Simulation summary

Formula; Symmetry; System; Theory; Remark; Result
S vacancy near the interface of a-Al₂O₃ on ML MoS₂; -; 1.5 Å deep in single-layer MoS₂ (interface 1), Mo-coordinated site, CN = 3; TASK; "one site in one model; one charge is only metastable; a broken-symmetry spin state; the same calculation in HSE06 missed its lab check"; thermodynamic charge transition level ε(-1/-2) relative to the valence band maximum of monolayer MoS₂ 2.06 eV
pristine Mo(110); -; "surface Mo atom (bonded to 2 H and 10 Mo, and to 2 C of the adsorbate; level with the adsorbate-free surface's top heavy atom) beside reacted SiH3(NEt2) (split into C4H11NSi (on Mo) and 2 × H (on Mo)), θ = 0.89 nm⁻²"; r2SCAN on r2SCAN+rVV10 geometries; other products may be lower; "net Bader charge of the molybdenum atom in the ground state 0.31 e; Bader charge on core-ionised Mo, counting the hole's positive charge -0.13 e"
Cl added to a Si dangling bond backed by two C and one N, near the interface between nitrided SiO₂ and the (112̄0) face of 4H-SiC; -; site 0.7 Å into 4H-SiC from slab interface 2; r2SCAN; "one site in one model; the site was built around H, so may be tight; a lower structure may be missing; not checked against measurements"; "energy of the passivation reaction with atoms taken from or returned to Cl₂ molecules, for a Fermi level in the middle of the 4H-SiC band gap (negative when exothermic) -2.74 eV; passivation reaction energy (negative if exothermic) from HCl, releasing 1/2 H₂, Fermi level at mid-gap of 4H-SiC -1.77 eV"
α-Ga2O3; R-3c; interstitial Al, charge +3, no free-carrier scattering, 1e20 defects/cm³; r2SCAN + T-matrix and Boltzmann transport; "this method missed its lab check on dopants that give free carriers; the defect's scattering is probably a little low"; "average phonon-defect scattering rate at 1.5 THz due to force-constant changes only 9.8 ns⁻¹; average phonon-defect scattering rate at 2 THz due to force-constant changes only 35 ns⁻¹; average phonon-defect scattering rate at 3 THz due to force-constant changes only 260 ns⁻¹; average phonon-defect scattering rate at 4 THz due to force-constant changes only 190 ns⁻¹; average phonon-defect scattering rate at 6 THz due to force-constant changes only 160 ns⁻¹; average phonon-defect scattering rate at 8 THz due to force-constant changes only 230 ns⁻¹"